Computed values

| Formula | Space group | Functional | Remark | Heat of formation [eV per atom] |
|---|---|---|---|---|
| Ti4Ru8SnGe3 | Pm-3m | DFT-r2SCAN | - | -0.73 |
| Ti3Mo2Al | P4/mmm | PET-OMat-S (machine-learned potential) | - | -0.22 |
| Sr2MgPt2Sn3 | Cm | vdW-DF3-opt1 | doubtful: it includes the strain energy of another functional's geometry | -0.79 |
| BeAg2SnTe2S2 | C2 | BEEF-vdW | - | -0.31 |
| BiS₂Sb₃Se₂Te₂ | Pm, #6 | r²SCAN+D3(BJ) | - | -0.28 |
| Pd₄Te | Fdd2, #43 | vdW-DF-cx | doubtful: it includes the strain energy of another functional's geometry | -0.14 |
| Ga6Al2N7P | P3m1 | MACE-MPA-0 (machine-learned potential) | - | -0.63 |
| Co₃Fe₂Ga₄Hf₂Ir₄Ni | Fmm2, #42 | BEEF-vdW | doubtful: it includes the strain energy of another functional's geometry | -0.42 |
| VRh | P4/mmm | DFT-r2SCAN | - | -0.40 |
| Ge₃N₈Sn₃ | Imm2, #44 | SevenNet-l3i5+D3(BJ) (machine-learned potential) | - | 0.00 |
| Hf₂Ni | I4/mcm, #140 | PET-OMat-S (machine-learned potential) | - | -0.33 |
| GdRu₄Sn₆ | I4̄2m, #121 | SevenNet-l3i5 (machine-learned potential) | - | -0.34 |
| CCsNSe | Pnma, #62 | DFT-PBEsol | - | -0.34 |
| Zr5ZnPb3 | P63/mcm | BEEF-vdW | - | -0.27 |
| Pt₄Ta₃V | Fmm2, #42 | DFT-HSE06 | - | -0.80 |
| CuAg3Hg2Si2S8 | P1 | DFT-HSE06 | - | -0.44 |
| Cu12Al3Sn | P-6m2 | DFT-r2SCAN | - | -0.12 |
| Li3ClI2 | Imm2 | DFT-r2SCAN | - | -1.68 |
| La₃N₃Pd₂Si₂ | I4/mmm, #139 | r²SCAN+SOC | doubtful: it includes the strain energy of another functional's geometry | -1.31 |
| InGa2P2Sb | Cm | DFT-r2SCAN | - | -0.35 |
| Pb₃SeSn₂Te₄ | Imm2, #44 | r²SCAN+rVV10 | - | -0.43 |
| W4Sn2TeS7Se4 | P1 | MACE-MPA-0 (machine-learned potential) | doubtful: it includes the strain energy of another functional's geometry | -0.37 |
| Cu₂Ni₅ | C2/m, #12 | PET-OMat-S (machine-learned potential) | - | 0.02 |
| Mo₃NiRu₂ | P6̄m2, #187 | MACE-MPA-0 (machine-learned potential) | - | 0.10 |